Tm-Au-Sn compound Tm₂Au₂Sn in P4₂/mnm by r²SCAN, from the optical spectrum -> intraband plasma energy ħω_p 3.26 eV
Y₃Se₄ (yttrium selenide) in C2/m by r²SCAN+rVV10, from the optical spectrum -> intraband plasma energy ħω_p 3.06 eV
KSrCu₂Te₄ (potassium strontium copper telluride) in I4mm by r²SCAN+rVV10, from the optical spectrum -> intraband plasma energy ħω_p 4.84 eV
Pr₃Nd₂N₄ (praseodymium neodymium nitride) in P3̄m1 by r²SCAN, from the optical spectrum -> intraband plasma energy ħω_p 2.36 eV
Pd₃Se₈ (palladium selenide) in R3̄ by r²SCAN, from the optical spectrum -> intraband plasma energy ħω_p 2.87 eV
Ta-Ni-Al compound TaNi₄Al₃ in R3̄m by r²SCAN, from the optical spectrum -> intraband plasma energy ħω_p 3.70 eV
Bi₃SbTe₂ in C2/c by r²SCAN+rVV10, from the optical spectrum -> intraband plasma energy ħω_p 7.14 eV
HfTaC₂ (hafnium tantalum carbide) in I4₁/amd by r²SCAN, from the optical spectrum -> intraband plasma energy ħω_p 6.14 eV